Compound  Symmetry  System  Method  Remark  Result
nickeline (NiAs)  -  r2SCAN-relaxed structure  PBEsol + Boltzmann transport with a constant relaxation time  the same calculation in r2SCAN missed its lab check on Hall coefficients for a constant mean free path; the lattice has imaginary phonons at 295 K in one or more functionals; the mean Hall coefficient's sign depends on the scattering that is assumed  ordinary Hall coefficient R0 at 295 K in a weak field parallel to a (negative for electron-like carriers) 0.323 ×10⁻¹⁰ m³/C; low-field ordinary Hall coefficient RH at 295 K for B ∥ c -0.587 ×10⁻¹⁰ m³/C; ordinary Hall coefficient R0 in the weak-field limit at 295 K, averaged over directions (negative for electron-like carriers) 0.020 ×10⁻¹⁰ m³/C
gas-phase reaction Sn(OH)4 → Sn(OH)3 + OH  -  -  CCSD(T)//PBE0-D3(BJ)  not checked against measurements  reaction enthalpy for bond cleavage at 298 K 377.7 kJ/mol
amorphous SiO2 with 4.1 OH per nm²  -  (cyclopentadienyl)tris(dimethylamido)hafnium adsorbed on a full inhibitor layer of (dimethylamino)trimethylsilane (bound by SiMe3(NMe2) + H* → SiC3H9* + C2H7N; 2.8 per nm²), 1.45 nm² cell  transition-state theory on HSE06-D3(BJ)//r²SCAN+rVV10  not checked against measurements; one patch of a glass that a learned potential made; the slab has a lower form; with estimated vibrations  log10 of the rate coefficient for molecular desorption in s⁻¹ at 150 °C 12.3
a-InGaZnO (In:Ga:Zn = 3:1:2)  -  O atom (bonded to 3 In and 1 Zn at 2.01 to 2.28 Å), defect-free quenched configuration #4  r²SCAN with semicore states  such values missed their lab check; a learned potential made the glass  ¹⁷O QCC (C_Q) -2.80 MHz
amorphous Ga-Zn oxide (Ga:Zn = 5:1)  -  Ga atom (bonded to 4 O; 3.52 Å from the defect) at an O vacancy holding one H (charge +1; as H on metal; the missing O was bonded to 3 Ga; nearest metals Ga at 1.7 Å, Ga at 1.8 Å, Ga at 2.2 Å, Ga at 3.5 Å and Ga at 3.5 Å)  r2SCAN meta-GGA  such values missed their lab check; a learned potential made the glass  ⁷¹Ga quadrupole coupling constant (C_Q) -24.6 MHz; EFG asymmetry parameter η 0.52
LaNi2Al3  No. 63  structure relaxed with r2SCAN, axes chosen so that a > b > c  HSE06 + Boltzmann transport with a constant relaxation time  the same calculation in r2SCAN missed its lab check on Hall coefficients for a constant mean free path; the mean Hall coefficient's sign depends on the scattering that is assumed  ordinary Hall coefficient R0 at 295 K in a weak field parallel to a (negative for electron-like carriers) 4.67 ×10⁻¹⁰ m³/C; initial slope dρ_H/dB of the ordinary Hall resistivity for B ∥ b at 295 K (negative if electron-like) 3.46 ×10⁻¹⁰ m³/C; low-field ordinary Hall coefficient RH at 295 K for B ∥ c -5.16 ×10⁻¹⁰ m³/C; ordinary Hall coefficient R0 in the weak-field limit at 295 K, averaged over directions (negative for electron-like carriers) 0.989 ×10⁻¹⁰ m³/C
gas-phase dissociative ionization e⁻ + HNEtMe → CH3NHCHCH3 + H⁺ + 2 e⁻  -  parent molecule: ethylmethylamine  ωB97M-V//ωB97X-D3(BJ)  -  thermodynamic energy threshold E_thr at 0 K 17.27 eV
N adlayer on the mixed Co/Si-terminated CoSi(100) surface  -  simulation cell of 1.17 nm² in the surface plane  RPBE//rev-vdW-DF2  not checked against measurements; the surface itself rearranges; at best metastable in rev-vdW-DF2; may be far too high, as forms that rebuild the surface were set aside  average formation energy per adsorbate at a coverage of 11.1 nm⁻², relative to gas-phase N2 0.52 eV; average formation energy per adsorbate at a coverage of 12.8 nm⁻², relative to gas-phase N2 0.56 eV
amorphous InGaZnO4 of low density (4.75 g/cm³)  -  nearest metal to an H on metal at interstitial H (charge -1)  r2SCAN meta-GGA  such values missed their lab check, which had only other elements; a learned potential made the glass; some sites aren't minima in HSE06; some sites include a lasting rearrangement of the glass; most sites probably have a lower form  average magnitude of C_Q = e²qQ/h for ¹¹⁵In over 10 sites where the species is In 321 MHz; ¹¹⁵In quadrupole coupling e²qQ/h (C_Q), smallest magnitude among 10 sites occupied by In 75 MHz; maximum magnitude of the ¹¹⁵In quadrupolar coupling constant C_Q over 10 In sites 473 MHz; 1σ dispersion in the magnitude of C_Q (e²qQ/h) for ¹¹⁵In over 10 indium sites 145 MHz; size of the quadrupole coupling C_Q of ¹¹⁵In (mean over the 6 sites where it's bonded to 4 O and 1 H) 360 MHz; size of the quadrupole coupling C_Q of ¹¹⁵In (mean over the 3 sites where it's bonded to 5 O and 1 H) 204 MHz
wurtzite GaN with Sc on 50% of the cation sites  -  (0001) film at +2% biaxial strain, one quasi-random Ga24Sc24N48 cell  GGA-PBEsol  the same calculation in HSE06 missed its lab check  theoretical energy band gap (counting any defect levels) 2.23 eV
the aqueous cleavage of the Nb-O bond of NbO(OH)2-ONbO(OH)2 (a cluster model of Nb2O5) by acid hydrolysis with H3O⁺  -  3 further explicit waters, etchant at 1 mol/L, hydrolysis  B3LYP-D4/C-PCM  this method missed its lab check; rough, as its top isn't a saddle; the metal has fewer neighbors than in many solids, so may react far more easily than its film; the metal may hold too few waters; ωB97M-V's barriers on metals are below measured ones; forms with a further bridge, which can be much lower, were left out  Gibbs free energy increase at 25 °C between the two points that define the ωB97M-V barrier 46.5 kJ/mol
reaction SiF2I(a) → SiFI(a) + F(a) on δ-Ni2Si(100), Ni termination, b < a < c axis convention  -  -  harmonic transition-state theory on rev-vdW-DF2  this method missed its lab check on barriers; an adsorbate has partly split  log₁₀(k_−1/s⁻¹), reverse step, per site with θ = 1 for each reacting adsorbate, T = 300 °C 7.1
wurtzite GaN  No. 186  V_N, charge 0, spin 1/2, about Cs symmetry, nucleus: Ga with 3 N at 1.95 to 2.00 Å, 3.16 Å from the atom with the most spin, mean of 2 alike  DD-PBE0 on HSE06 geometries  the isotropic part lacks core polarization  A_iso(⁶⁹Ga) 710 MHz; anisotropic part (A∥ − a_iso)/2 of the ⁶⁹Ga hyperfine interaction 31.0 MHz
hydroxylated m-ZrO2(-111) with 4.5 bridging OH/nm²  -  reaction [C4H10O3P]H* + HfCl4 → [C4H10O3P]HfCl3* + HCl at a full inhibitor layer of butylphosphonic acid (bound by BuPO3H2 + OH* → PC4H10O3* + H2O; 4.5 per nm²), less one molecule per cell,, 1.33 nm² supercell, gas pressure 10 Pa  transition-state theory on HSE06-D3(BJ)//r²SCAN+rVV10  not checked against measurements; an unconfirmed saddle; the reference layer relaxed to a lower form; with estimated vibrations  Ea(from adsorbed state, 250 °C) in the Arrhenius rate law 0.46 eV; log10 of the rate constant from the adsorbed state in s⁻¹ at 250 °C 7.8; lg of the reactive collision probability at the surface at 250 °C -3.5
gas-phase ion-pair formation e⁻ + CoMe2 → CoMe⁺ + CH3⁻ + e⁻  -  -  CCSD(T)//ωB97X-D3(BJ)  not checked against measurements  thermodynamic energy threshold E_thr at 0 K 9.68 eV
a-InGaZnO (In:Ga:Zn = 2:3:1)  -  O atom (of a hydroxyl; neighbours Zn at 1.96 Å (which has 4 O), In at 2.20 Å (4 O), In at 2.23 Å (6 O); H at 0.992 Å; 0.99 Å from the defect) at interstitial H (charge -1; as a hydroxyl; nearest metals Zn at 2.5 Å, Ga at 2.6 Å, In at 2.8 Å, In at 2.9 Å and In at 3.0 Å)  r2SCAN meta-GGA  such values missed their lab check; a learned potential made the glass; metals trap two of the electrons, and in HSE06 such forms are almost never as stable as charge +1; includes a lasting rearrangement of the glass  ¹⁷O QCC (C_Q) -4.71 MHz; EFG asymmetry parameter η 0.14